Computed values

tetragonal CO$_{2}$ (P4$_{2}$/mnm), pressurized to 1.5 GPa
functional: optB88-vdW
electron band mass: 0.92 m0